First-principles data

## AlHg2CuSe4 (I-4, No. 82)
HSE06 results
calculated least direct gap: 0.83 eV

## Mn2PbO6 (P-31m, No. 162)
the RPA on the spins' coupling (on r2SCAN+U's orbitals) results
lead of parallel spins by the RPA: -9 meV per magnetic atom

## Ag5MgCa12 (Immm, No. 71), gap: HSE06
an index that was given by hand results
remark: with an index that was given by hand
mask's difference in best focus between two pitches: 19.1 nm
thickness for an optical density of 3 at 193 nm: 121 nm
contrast of the mask's dense lines: 96.5 %
film's refractive index n at 193 nm: 0.78
film's extinction coefficient k at 193 nm: 0.93

## α-SnO (P4/nmm, No. 129)
r2SCAN0 results
calculated band gap: 1.41 eV
measured: band gap = 0.7 eV (indirect, approximate)